Calculated properties

α-quartz GeO2 in P3121, Hf on Ge's site next to a vacancy of O, charge +1, spin 1/2, about C1 symmetry, nucleus: O with 2 Ge at 1.74 to 1.77 Å, 1.77 Å from the atom with the most spin; hybrid DFT (HSE06) (remark: this charge is never the stable one); ¹⁷O isotropic hyperfine coupling constant -83.4 MHz; A_dip(¹⁷O) (A∥ = A_iso + 2A_dip) -12.0 MHz; electric quadrupole interaction constant eQV_zz/h of O-17 -7.80 MHz; electric field gradient asymmetry parameter 0.46; N↑ − N↓ in the atom's Voronoi cell 0.075 electrons; s-orbital spin population in the atom's PAW sphere 0.010 electrons
a-SiO2 (4.1 OH/nm²), etch step (*O)2SiCl2 + HCl(g) + H2O(g) → (*O)SiCl3 + *OH + H2O(g) (HCl breaking the Si-O back bond, with H2O as the proton's relay; once the site has reacted with 1 HCl), at the Si atom initially bonded to two O (1.60, 1.61 Å) and two Cl (2.02, 2.04 Å), 1.61 Å bond cleaved, 1.45 nm² surface cell; HSE06-D3(BJ)//r2SCAN+rVV10 with a ωB97M-V cluster correction (remark: r2SCAN+rVV10 missed its lab check on barriers; a proton is already shared or passed in the adsorbed state; one patch of a glass that a learned potential made; one site of one small amorphous model; the surface is metastable, as it has a lower form); ΔE‡ relative to the adsorbed reactants 0.98 eV; overall Ea (max. rise from any state to a later one, incl. desorption) 1.01 eV
gaseous GaI3, name: gallium triiodide; G0W0@ωB97X-D3(BJ)//ωB97X-D3(BJ) (remark: not checked against measurements); EB of occupied level 2 (numbered from the HOMO, degenerate levels grouped) 10.2 eV; EB of occupied level 3 (numbered from the HOMO, degenerate levels grouped) 10.9 eV; EB of occupied level 4 (numbered from the HOMO, degenerate levels grouped) 11.8 eV; EB of occupied level 5 (numbered from the HOMO, degenerate levels grouped) 14.7 eV; EB of occupied level 6 (numbered from the HOMO, degenerate levels grouped) 21.2 eV; EB of occupied level 7 (numbered from the HOMO, degenerate levels grouped) 21.9 eV
non-crystalline In-Zn oxide of metal composition In:Zn = 1:5, O atom (bonded to 5 Zn at 2.02 to 2.16 Å), quenched, defect-free, sample ID 5; LAK on r2SCAN geometries (remark: such values missed their lab check; a learned potential made the glass); NQCC C_Q for ¹⁷O 2.16 MHz